| formula | case | functional | remark | lower bound on the imaginary frequency of the transition state [cm-1] |
|---|---|---|---|---|
| amorphous SiO2 with 4.1×10¹⁴ OH/cm² | reaction O-SiCl3* + H2O → O-SiCl2(OH)* + HCl (co-reactant's ligand exchange; following O-H* + SiCl4 → O-SiCl3* + HCl; the grafted Si is bonded to one O of the surface), 1.45 nm² surface cell | r2SCAN+rVV10 | one patch of a glass that a learned potential made | 107 |